DFT results

With DFT-r2SCAN, we obtain for Pt₂Sn₃ in R3̄c a cell length a of 6.830 Å and a cell parameter along the c axis of 17.03 Å.